Calculated properties

orthorhombic yttrium molybdate (space group #60), vanadium incorporated on the molybdenum sublattice
functional: r²SCAN, against HSE06's band edges
donor ionization energy: 4.05 eV
acceptor ionization energy: 1.73 eV
ionization energy of the deepest defect level, measured from the nearer band edge: 1.73 eV

PdGeS3 (space group C2/m), Sb on S's site
functional: r²SCAN+rVV10, against HSE06's band edges
donor ionization energy: 1.24 eV
acceptor ionization energy: 1.86 eV
ionization energy of the deepest defect level, measured from the nearer band edge: 0.98 eV

stannite-type copper zinc germanium sulfide, point defect Nb_Ge
functional: r²SCAN, against HSE06's band edges
donor ionization energy: 0.76 eV
ionization energy of the deepest defect level, measured from the nearer band edge: 0.76 eV

Mg2AsN3 (space group #36), point defect Li_i
functional: r²SCAN, against HSE06's band edges
donor ionization energy: 0.53 eV
acceptor ionization energy: 3.58 eV
ionization energy of the deepest defect level, measured from the nearer band edge: 0.53 eV

alpha-dibismuth trimolybdenum dodecaoxide, point defect F_i
functional: r²SCAN, against HSE06's band edges
donor ionization energy: 2.56 eV
acceptor ionization energy: 1.13 eV
ionization energy of the deepest defect level, measured from the nearer band edge: 1.13 eV

BaZn2As2 (space group #164), point defect H_i
functional: r²SCAN, against HSE06's band edges
donor ionization energy: 0.61 eV
ionization energy of the deepest defect level, measured from the nearer band edge: 0.33 eV
acceptor ionization energy: 0.33 eV
defect formation energy of interstitial hydrogen in the +1 charge state for E_F at the top of the valence band: 1.17 eV

Ba2CaBi2 (space group #36), point defect Bi_i
functional: r²SCAN+rVV10, against HSE06's band edges
donor ionization energy: 0.70 eV
acceptor ionization energy: 0.66 eV
ionization energy of the deepest defect level, measured from the nearer band edge: 0.66 eV

Cu2CdGeSe2S2 (space group #5), point defect As_Se
functional: r²SCAN, against HSE06's band edges
donor ionization energy: 1.16 eV
ionization energy of the deepest defect level, measured from the nearer band edge: 0.12 eV
dopant acceptor ionisation energy from the valence-band edge: 0.12 eV

SbAsS3 (space group Pnma), Cd on As's site
functional: r²SCAN+rVV10, against HSE06's band edges
donor ionization energy: 1.57 eV
acceptor ionization energy: 0.33 eV
ionization energy of the deepest defect level, measured from the nearer band edge: 0.33 eV

kesterite Cu2BeSnSe4, point defect C_i
functional: r²SCAN, against HSE06's band edges
donor ionization energy: 1.03 eV
acceptor ionization energy: 1.14 eV
ionization energy of the deepest defect level, measured from the nearer band edge: 0.17 eV

trirutile-type magnesium tantalate, point defect V_Mg
functional: r²SCAN, against HSE06's band edges
donor ionization energy: 3.64 eV
acceptor ionization energy: 0.76 eV
ionization energy of the deepest defect level, measured from the nearer band edge: 0.76 eV

ordered Ba0.875Sr0.125TiO3 (space group #107), point defect Bi_Ti
functional: r²SCAN, against HSE06's band edges
donor ionization energy: 1.39 eV
acceptor ionization energy: 1.93 eV
ionization energy of the deepest defect level, measured from the nearer band edge: 1.39 eV